First-principles data

* Sc2GeSe (space group R-3m, No. 166): DFT-r2SCAN heat of formation -1.4 eV per atom
* ordered Rb0.5K0.5N2 (space group C2/m, No. 12): DFT-PBEsol heat of formation -0.2 eV per atom
* ε1-Cu3Ge (space group Pmmn, No. 59): SevenNet-0 (machine-learned potential) heat of formation 0.0 eV per atom
* GeBi3O7 (space group C2221): DFT-r2SCAN heat of formation -1.3 eV per atom
* Ca2Pb4Te3Se3 (space group Pmmm): DFT-HSE06 heat of formation -1.0 eV per atom
* Ba3HfTi2O9 (space group Amm2, No. 38): MACE-MPA-0+D3(BJ) (machine-learned potential) heat of formation -3.4 eV per atom
* Ca4In2O (space group I41/amd, No. 141): SevenNet-0 (machine-learned potential) (remark: doubtful: it relaxed to a cell whose proportions differ from the given one's by over 8%) heat of formation -1.2 eV per atom
* Co2NiAl3 (space group P4/mmm, No. 123): DFT-HSE06 (remark: doubtful: it includes the strain energy of another functional's geometry) heat of formation -0.5 eV per atom
* TaIrCu3Ni (space group R3m, No. 160): SevenNet-l3i5 (machine-learned potential) heat of formation -0.1 eV per atom
* Mg3Y3Au2Ag (space group P-62m, No. 189): rMS-RPBEl heat of formation -0.6 eV per atom
* Ag2CdP2S6 (space group C2/c, No. 15), two-dimensional (2D) nanosheet, 1-layer slab: r2SCAN+D3(BJ) heat of formation -0.4 eV per atom
* Al3AsSb2 (space group I-4m2): DFT-r2SCAN heat of formation -0.4 eV per atom
* Co4In3Sn4Pb (space group Amm2, No. 38): DFT-HSE06 (remark: doubtful: it includes the strain energy of another functional's geometry) heat of formation 0.2 eV per atom
* Cs2TlH3F6 (space group C2/m, No. 12): WC heat of formation -2.2 eV per atom
* Ta3V2Si (space group Cmmm, No. 65): PET-OMat-S (machine-learned potential) heat of formation -0.2 eV per atom
* Pb6S2Te3Se (space group Cm, No. 8): DFT-PBEsol heat of formation -0.4 eV per atom
* BaMgS2 (space group Pnma, No. 62): r2SCAN+rVV10 heat of formation -2.1 eV per atom
* Mg3Lu2ScN3O3 (space group C2/m): SevenNet-l3i5 (machine-learned potential) heat of formation -2.2 eV per atom
* LaYCu4Si4 (space group Cmmm): DFT-HSE06 heat of formation -0.6 eV per atom
* SrCaMg5Ag (space group Pm): DFT-HSE06 (remark: doubtful: it includes the strain energy of another functional's geometry) heat of formation -0.1 eV per atom
* ZrIrGa2 (space group Cmcm, No. 63): DFT-r2SCAN heat of formation -0.8 eV per atom
* La3Tl4Sn2 (space group C2/m, No. 12): optB88-vdW (remark: doubtful: it includes the strain energy of another functional's geometry) heat of formation -0.4 eV per atom
* Mn2As (space group F-43m, No. 216): SevenNet-l3i5 (machine-learned potential) heat of formation -0.2 eV per atom
* hexagonal perovskite Ba5Nb4O15: DFT (LDA) (remark: doubtful: it includes the strain energy of another functional's geometry) heat of formation -3.3 eV per atom
* BaScSi (space group P4/nmm, No. 129): DFT-PBEsol heat of formation -0.5 eV per atom
* WReS4 (space group P-1, No. 2): DFT-r2SCAN (remark: doubtful: it includes the strain energy of another functional's geometry) heat of formation -0.7 eV per atom
* TaWS4 (space group Pmmn, No. 59), two-dimensional (2D) nanosheet, 1-layer slab: r2SCAN+D3(BJ) heat of formation -1.0 eV per atom
* InGa6P2N2Sb3 (space group Cm, No. 8): PET-OMat-S (machine-learned potential) heat of formation -0.1 eV per atom
* HfTi4C2N3 (space group I4mm, No. 107): DFT-HSE06 (remark: doubtful: it includes the strain energy of another functional's geometry) heat of formation -1.5 eV per atom
* Hf4NbC5 (space group I4/m): mBEEF (remark: doubtful: it includes the strain energy of another functional's geometry) heat of formation -1.0 eV per atom
* Ca2MgS3 (space group Immm, No. 71): PET-OMat-S+D3(BJ) (machine-learned potential) heat of formation -2.1 eV per atom
* Sr2CuSO2 (space group Immm): DFT-r2SCAN heat of formation -1.9 eV per atom